## Cu4HfSc5 [P4/mmm, No. 123], Hf-site Nb, sublattice concentration 1/4
DFT (r2SCAN) results
density of states within about 0.4 eV of the Fermi energy: 0.823 states/eV per atom

## As2In7P2Sb3 [R3m, No. 160]
r²SCAN+SOC results
enthalpy of formation: -0.28 eV/atom

## cubic perovskite caesium cadmium chloride, neutral Cs vacancy, 35-atom cell, μi = μi(pure element)
DFT (r2SCAN) results
energy of formation: 6.21 eV

## S4SeZn5(100) [I-4m2, No. 119], d_slab = 7.7 Å
DFT (PBEsol) results
specific surface energy: 0.49 J/m^2

## Cu3Ni3Sb2 [Fmmm]
MACE-MPA-0 (machine-learned potential) results
volume per atom: 13.8 Å³ per atom

## La3O3Sb [C2/m, No. 12], Sb-site Ge, Ge doping level: 16.7%
hybrid DFT (HSE06) results
remark: doubtful: a missing or small moment may come from starting with too little spin, or none
calculated widest gap in the density of states around EF: 0.870 eV
total magnetization of the cell: 0.000 Bohr magnetons
largest local magnetic moment (spin contribution): 0.000 Bohr magnetons

## MoSi2W [P4mm, No. 99], Mo-site Hf, sublattice concentration 1/8
SG4 results
density of states within about 0.4 eV of the Fermi energy: 0.350 states/eV per atom

## AuInZr [P6_3mc, No. 186], Zr-site W, sublattice concentration 1/12
r²SCAN+SOC results
remark: doubtful: it includes the strain energy of another functional's geometry
substitution energy E_sub: 3.88 eV

## La4Se5Y(110) [I4/mmm, No. 139], d_slab = 8.9 Å
vdW-DF2 results
work function: 2.81 eV

## Co4FeMnNi8 [Cm, No. 8]
DFT (PBEsol) results
magnetization M: 1.11 μ_B/atom

## SrCaS4 [P4/nbm]
hybrid DFT (HSE06) results
volume per atom: 22.4 Å³ per atom

## CaLa2Ni2(100) [Cmmm, No. 65], d_slab = 4.1 Å
DFT (PBEsol) results
specific surface energy: 0.88 J/m^2

## Ag2K2Te4Zr [C222, No. 21], Zr-site vanadium, sublattice concentration 1/4
DFT (r2SCAN) results
total magnetization of the cell: 1 Bohr magnetons
largest local magnetic moment (spin contribution): 1.335 Bohr magnetons

## Heusler Au2GdIn
MS-PBEl results
remark: doubtful: it includes the strain energy of another functional's geometry
enthalpy of formation: -0.74 eV/atom

## Br4I2Rb2Ti(110) [C2/m, No. 12], d_slab = 12.4 Å
DFT (PBEsol) results
specific surface energy: 0.06 J/m^2

## HIOPb(010) [Pnma, No. 62], d_slab = 8.3 Å
vdW-DF-C09 results
ionization energy: 5.34 eV

## InNa5O4(001) [Pmmn, No. 59], d_slab = 10.9 Å
hybrid DFT (HSE06) results
specific surface energy: 0.78 J/m^2

## Mg2PdSn2(001) [I4_1/amd, No. 141], d_slab = 9.8 Å
mBEEF results
remark: doubtful: it includes the strain energy of another functional's geometry
specific surface energy: 0.83 J/m^2

## Al3BaPd2 [P6/mmm, No. 191]
DFT (PBEsol) results
density of states within about 0.4 eV of the Fermi energy: 0.621 states/eV per atom

## GaMn2Zn(110) [Fm-3m, No. 225], d_slab = 8.3 Å
hybrid DFT (HSE06) results
remark: doubtful: it includes the strain energy of another functional's geometry
specific surface energy: 0.93 J/m^2

## AsP [P2_1/m, No. 11], As-site Sb, sublattice concentration 1/16
r²SCAN+D3(BJ) results
remark: doubtful
unit-cell parameter a: 4.576 angstrom
relative change in mean atomic volume: 1.006 %

## TiCl3 [C2/c], neutral Cl vacancy (site 1 of 3), 32-atom cell, Ti-rich
r²SCAN+D3(BJ) results
energy of formation: 0.68 eV

## CaIrLa2(11-20) [R-3m, No. 166], d_slab = 8.3 Å
HSE12+SOC results
calculated bandgap: 0.00 eV

## AsIn4P2Sb [P3m1, No. 156], In-site Zn (next to 3 P and 1 Sb), sublattice concentration 1/16
DFT (PBEsol) results
remark: doubtful: the moment doesn't fit the electron count, so bands are partly filled on this k-mesh
total magnetization of the cell: 0.628 Bohr magnetons
largest local magnetic moment (spin contribution): 0.077 Bohr magnetons